Computed values

cubic TaCoGe in P-43m, cubic
functional: MACE-MPA-0 (machine-learned potential)
shear modulus (Hill average): 54.13 GPa
Young's modulus (Hill average): 145.2 GPa
highest zone-centre vibration of the computed cell: 203.6 cm⁻¹
energy relative to the F-43m order: 188.0 meV/atom
Poisson's ratio (Hill average): 0.342
longitudinal speed of sound in a polycrystal: 4.578 km/s

CdGa2AsPO7 in R3
functional: GGA-PBEsol
mean electron mass: 0.73 electron masses

rhombohedral YGa5AlN7 in R3m, rhombohedral
functional: r²SCAN
hole mass (harmonic mean over directions): 1.113 m_e

rhombohedral Ti3NbCu3 in R3m, rhombohedral
functional: SevenNet-0 (machine-learned potential)
bulk modulus: 117 GPa